Computed values

## one H atom captured in an O vacancy in a-InGaZnO_x (In:Ga:Zn = 10:1:1), H bound to Zn/Ga at 1.54/1.83 Å, q = -1, no O closer to H than the one at 2.22 Å
r2SCAN results
remark: a learned potential made the glass; this method's wavenumbers just missed their lab check
highest H vibrational frequency in the harmonic approximation: 1958 1/cm
q_Bader(H): -0.42 e

## O vacancy capturing one H in amorphous In-Zn-O (In:Zn = 1:3), q = -1, H–Zn = 1.60 and 1.70 Å, nearest O at 2.17 Å from H
r2SCAN results
remark: a learned potential made the glass; this method's wavenumbers just missed their lab check
highest H vibrational frequency in the harmonic approximation: 1666 1/cm
q_Bader(H): -0.39 e